DFT results

At the PBEsol with spin–orbit coupling + Landauer transport level, the Σ75 (7-51)[11-2] symmetric tilt grain boundary in rock-salt HfN (remark: the same calculation in r2SCAN missed its lab check on pure metals' clean boundaries) shows a specific resistance of 1.23 fΩ m², a mean electron reflection probability of 58.0 % and a Landauer conductance per area of 0.4728 ×10¹⁵ S/m².
According to LAK + Landauer transport, the Al-terminated θ-CuAl2(110) / 7 atomic planes of Ti-terminated rock-salt TiN(111) / Al-terminated θ-CuAl2(110) junction (listed from the bottom up, matched at 7:19:7 surface cells, strained by up to 1.8%, each crystal's close-packed rows turned from the last one's by 10° then 10°) (remark: the same calculation in r2SCAN missed its lab check on sharp joins of pure metals; an idealized interface; a lead's crystal is distorted beside the interface; may not be converged) has a specific resistance of 4.43 fΩ m² and a Landauer conductance per area of 0.1801 ×10¹⁵ S/m².
At the PBEsol + Landauer transport level, the (10-16)[1-210] symmetric tilt grain boundary of hcp Ti (remark: the same calculation in r2SCAN missed its lab check; its magnetic state is unsure) shows a specific resistance of 2.17 fΩ m², a mean electron reflection probability of 60.6 % and a Landauer conductance per area of 0.2794 ×10¹⁵ S/m².
According to PBEsol + Landauer transport, a twin boundary on the (43-71) plane of WC-type TaN (remark: the same calculation in r2SCAN missed its lab check on pure metals' clean boundaries; a lower structure may exist; sensitive to the cell, as the crystal has few channels) has a specific resistance of 117 fΩ m², a mean electron reflection probability of 84.1 % and a Landauer conductance per area of 0.007169 ×10¹⁵ S/m².